{"compound": "LiPbGaF6", "space_group": "P-31c", "method": "PBE0", "net magnetic moment μ [μ_B/atom]": 0.0}
{"compound": "Nb3SnS6", "space_group": "P-3m1", "method": "r²SCAN", "net magnetic moment μ [μ_B/atom]": 0.0}
{"compound": "Ir2CeB2", "space_group": "Fddd", "method": "r²SCAN", "net magnetic moment μ [μ_B/atom]": 0.2}
{"compound": "RaThO3", "space_group": "Pnma", "method": "r²SCAN", "net magnetic moment μ [μ_B/atom]": 0.0}
{"compound": "Cu4Nb5Si4", "space_group": "I4/m", "method": "r²SCAN", "net magnetic moment μ [μ_B/atom]": 0.0}
{"compound": "Rb2CdC2O6", "space_group": "R-3m", "method": "r²SCAN", "net magnetic moment μ [μ_B/atom]": 0.0}
{"compound": "Ir3Hf3Ge2", "space_group": "Cmcm", "method": "GGA-PBE", "net magnetic moment μ [μ_B/atom]": 0.0}
{"compound": "Pa3Fe4RbO12", "space_group": "Amm2", "method": "r2SCAN+U", "net magnetic moment μ [μ_B/atom]": 0.0}
{"compound": "Ba3Li4As4", "space_group": "Immm", "method": "r²SCAN", "net magnetic moment μ [μ_B/atom]": 0.0}
{"compound": "BeFe2Si2", "space_group": "P4/mmm", "method": "r2SCAN+rVV10", "net magnetic moment μ [μ_B/atom]": 0.0}
{"compound": "V3Li2O7", "space_group": "C2/m", "method": "r2SCAN+U", "net magnetic moment μ [μ_B/atom]": 0.0}
{"compound": "GdCsCl4", "space_group": "P-1", "method": "r²SCAN", "net magnetic moment μ [μ_B/atom]": 1.2}
{"compound": "KPd2In3", "space_group": "R-3m", "method": "r2SCAN+rVV10", "net magnetic moment μ [μ_B/atom]": 0.0}
{"compound": "VTiSc3Si4", "space_group": "P2_1", "method": "GGA-PBE", "net magnetic moment μ [μ_B/atom]": 0.0}
{"compound": "InAu2BSe4", "space_group": "C2/c", "method": "r2SCAN+rVV10", "net magnetic moment μ [μ_B/atom]": 0.0}
{"compound": "Cd3Tb", "space_group": "P6_3/mmc", "method": "r²SCAN", "remark": "4f moments left out", "net magnetic moment μ [μ_B/atom]": 0.0}